Computed values

We ran DD-PBE0 on HSE06 geometries on the Sc_Hf–Sr_Hf center in ordered Hf0.5Zr0.5O2 in Pc, #7 (polar orthorhombic phase, Hf and Zr in alternate (001) planes, charge 0, spin 1/2, about C1 symmetry, nucleus: Sr with 8 O at 2.32 to 3.12 Å, part of the defect, 2.32 Å from the atom with the most spin) (remark: a lower, rearranged state exists) and found that its ⁸⁷Sr quadrupole coupling e²Qq/h is 53.1 MHz and its N↑ − N↓ in the atom's Voronoi cell is 0.022 electrons.